First-principles data

clean NiSi(010) (Pnma setting, b the shortest axis), surface Ni atom (bonded to H and 5 Si, and to Si of the adsorbate; 0.2 Å above the adsorbate-free surface's top heavy atom) beside intact adsorbed SiH3(NEt2), adsorbate coverage of 0.89 per nm² / r2SCAN+rVV10 (remark: the thin slab distorts; the surface is metastable, as it has a lower form) / bond length Ni-H 1.59 Å / shortest bond length Ni-Si 2.36 Å / longest bond length Ni-Si 2.64 Å / bond length Ni-Si (to the adsorbate) 2.26 Å